Q: What does DFT-PBEsol give for a film with its surfaces parallel to the (100) planes of AsNbP (about 8 Å thick, orientation given in the ordered crystal's axes, with germanium in place of the outermost arsenic)?
A: The work function Φ is 4.03 eV.

Task: estimate the DFT-PBEsol result for a (1 0 0)-oriented surface of PtSi2Ti (Pmn21, no. 31) (8.1 Å slab).
Answer: work function Φ 4.49 eV

Task: estimate the optB88-vdW result for a 2D sheet of ordered PtS0.5Te0.5 (R3m, no. 160) (number of layers: 1) (remark: doubtful).
Answer: work function Φ 4.63 eV

Q: What does r2SCAN+SOC give for a (0 1 0)-oriented surface of AgMo (P21/m, no. 11) (8.2 Å slab)?
A: The work function Φ is 4.43 eV.

Q: What does DFT-PBE give for a (1 1 0)-oriented surface of GeSiW (I4mm, no. 107) (11.5 Å slab)?
A: The work function Φ is 4.34 eV.

Q: What does DFT-PBEsol give for a (1 1 1)-oriented surface of L12 LaPd3 (Pm-3m, no. 221) (7.2 Å slab)?
A: The work function Φ is 3.71 eV.

Q: What does PW91 give for the (10-10) surface of LiAg (P63/mmc) (10.2 Å film)?
A: The work function Φ is 3.15 eV.

Task: estimate the rev-vdW-DF2 result for a 2D sheet of orthorhombic AgF2 (number of layers: 1).
Answer: work function Φ 7.33 eV

Task: estimate the DFT-PBEsol result for the (100) surface of WMo2 (Fmmm) (6.3 Å film).
Answer: work function Φ 4.09 eV

Q: What does DFT-PBE give for a (1 1 0)-oriented surface of MoW6 (C2/m, no. 12) (13.0 Å slab)?
A: The work function Φ is 4.54 eV.

Q: What does r2SCAN+rVV10 give for a (1 1 0)-oriented surface of GeLaPt (I41md, no. 109) (4.6 Å slab)?
A: The work function Φ is 3.11 eV.

Q: What does DFT-PBE give for a (0 1 0)-oriented surface of GeNiPdSi (P21/m, no. 11) (3.4 Å slab)?
A: The work function Φ is 4.62 eV.